- SnSi2Ge3 (C222), -1% biaxial strain in the (001) plane: GFN1-xTB (tight binding) energy relative to the unstrained structure 1.533 meV/atom, ⟨σ∥⟩ (tension positive) -1.003 GPa
- orthorhombic zinc germanium dinitride (Pna21), +4.5% equibiaxial strain in (001), other strain components zero: PBE+D3+U energy relative to the unstrained structure 51.06 meV/atom, ⟨σ∥⟩ (tension positive) 15.16 GPa
- Ti3VO8 (Cm), -0.5% biaxial strain in the (001) plane: MACE-MPA-0 (machine-learned potential) energy relative to the unstrained structure 0.498 meV/atom, ⟨σ∥⟩ (tension positive) -1.304 GPa
- orthorhombic tantalum chromium niobium carbide (Ta2Cr3NbC6) (Pmmm), uniaxial strain ε = +1.5% along [010]: PET-OMat-S (machine-learned potential) energy relative to the unstrained structure 3.359 meV/atom, stress along the uniaxial loading direction (positive for tension) 6.625 GPa
- moly disulfide, isolated sheet, biaxially strained in plane by -0.8%: REBO (force field) energy relative to the unstrained structure 2.347 meV/atom, average in-plane stress (tensile positive) -1.648 N/m
- orthorhombic intermetallic Ta3WMo2 (Amm2), uniaxial strain ε = -1.5% along [010]: EAM (force field) energy relative to the unstrained structure 3.095 meV/atom, stress along the uniaxial loading direction (positive for tension) -3.924 GPa
- hexagonal InGaSSe (P-6m2), (0001) plane strained biaxially by -1%: PET-MAD-S 1.6+D3(BJ) (machine-learned potential) energy relative to the unstrained structure 1.713 meV/atom, ⟨σ∥⟩ (tension positive) -1.113 GPa
- trigonal intermetallic MnFe2Ni9 (P-3m1), (0001) plane strained biaxially by -0.75%: SevenNet-0 (machine-learned potential) energy relative to the unstrained structure 1.139 meV/atom, ⟨σ∥⟩ (tension positive) -2.234 GPa
- hcp lanthanum metal, uniaxial strain ε = +2.4% along [11-20]: PBEsol (remark: doubtful) energy relative to the unstrained structure 1.850 meV/atom
- tetragonal Sr2PtTeO6 (I4/m), (100) plane strained biaxially by -0.75%: PBE energy relative to the unstrained structure 1.094 meV/atom, ⟨σ∥⟩ (tension positive) -1.660 GPa
- wurtzite GaP (P63mc), +2% biaxial strain in the (10-10) plane, other dimensions held: PBEsol energy relative to the unstrained structure 9.523 meV/atom, ⟨σ∥⟩ (tension positive) 3.843 GPa
- Hg2AsF (P-6m2), +1.5% biaxial strain in the (0001) plane: PBE (remark: doubtful) energy relative to the unstrained structure 3.088 meV/atom
- trigonal Mg4SeTe3 (P3m1), (0001) plane strained biaxially by +0.75%: PET-OMat-S (machine-learned potential) energy relative to the unstrained structure 0.672 meV/atom, ⟨σ∥⟩ (tension positive) 0.441 GPa
- trigonal cadmium mercury telluride (CdHgTe2) (P3m1), (0001) plane strained biaxially by +1%: LDA energy relative to the unstrained structure 1.698 meV/atom, ⟨σ∥⟩ (tension positive) 0.785 GPa
- perovskite caesium cadmium fluoride, (111) plane strained biaxially by +1%: r2SCAN energy relative to the unstrained structure 0.797 meV/atom, ⟨σ∥⟩ (tension positive) 0.922 GPa
- monoclinic barium bismuth oxide (C2/m), uniaxial strain ε = +1% along [010]: PET-OMAD-S (machine-learned potential) energy relative to the unstrained structure 0.628 meV/atom, stress along the uniaxial loading direction (positive for tension) 1.246 GPa
- orthorhombic barium strontium titanium oxide (Ba2SrTi3O9) (Amm2), (001) plane strained biaxially by +2.4%: rigid-ion Morse (force field) (remark: doubtful) energy relative to the unstrained structure 14.86 meV/atom, ⟨σ∥⟩ (tension positive) 7.606 GPa
- InSbTe3, isolated sheet, biaxially strained in plane by -1.5%: PET-OMat-S (machine-learned potential) energy relative to the unstrained structure 3.341 meV/atom, average in-plane stress (tensile positive) -1.132 N/m
- orthorhombic tungsten molybdenum oxide (W2MoO9) (Cmmm), (001) plane strained biaxially by +3.6%: SevenNet-l3i5 (machine-learned potential) energy relative to the unstrained structure 48.59 meV/atom, ⟨σ∥⟩ (tension positive) 12.97 GPa
- GaSc2AlB2N6 (Cm), +2% uniaxial strain along [100], other dimensions held: PBE energy relative to the unstrained structure 2.926 meV/atom, stress along the uniaxial loading direction (positive for tension) 4.671 GPa
- CuAu-I AlGaAs2, (110) plane strained biaxially by +3%: GFN1-xTB (tight binding) energy relative to the unstrained structure 9.554 meV/atom, ⟨σ∥⟩ (tension positive) 2.097 GPa
- orthorhombic intermetallic FeCoNi2 (Pmm2), (010) plane strained biaxially by +2.4%: PBEsol (remark: doubtful) energy relative to the unstrained structure 9.850 meV/atom
- delta3-molybdenum mononitride, -1.5% equibiaxial strain in (0001), other strain components zero: PET-OMAD-S (machine-learned potential) energy relative to the unstrained structure 10.13 meV/atom, ⟨σ∥⟩ (tension positive) -11.48 GPa
- tetragonal tin monophosphide (I4mm), (001) plane strained biaxially by -2%: PET-MAD-S 1.6 (machine-learned potential) energy relative to the unstrained structure 11.56 meV/atom, ⟨σ∥⟩ (tension positive) -4.324 GPa